At the r2SCAN level, Zr4MnCu3 (space group P4/mmm) shows an energy of formation of -0.10 eV/atom.